DFT results

We ran HSE06 on calcium iron silicide (CaFe2Si2) (No. 139) ([100] axis strained by +2%, remaining dimensions unchanged) (remark: doubtful) and found that its strain energy is 2.454 meV atom⁻¹ and its uniaxial normal stress (compression negative) is 2.248 GPa.
When Sn7Se2Te5 (No. 12) (strained +4.5% in shear between [100] and [010]) is calculated with r2SCAN, the strain energy is 10.01 meV atom⁻¹ and the stress in shear is 2.304 GPa.